1. bare tetragonal SrTiO3(001), TiO2-ended, ordered monolayer of the carboxylic acid C5H10O2 (R-COOH → RCOO* + H*, R = butyl, H* on a surface anion): rev-vdW-DF2 (remark: not checked against measurements; a small difference, which magnifies errors) reaction energy per added molecule (on going from 3.30 to 4.95 per nm², negative if favourable) -0.9 eV
2. pristine Ta(110), ordered monolayer of the phosphonic acid C2H7O3P (R-PO(OH)2 → RPO3H* + ½ H2, R = ethyl): rev-vdW-DF2 (remark: not checked against measurements; a small difference, which magnifies errors) reaction energy per added molecule (on going from 3.72 to 4.35 per nm², negative if favourable) -3.3 eV, reaction energy per added molecule (on going from 4.35 to 5.21 per nm², negative if favourable) -2.4 eV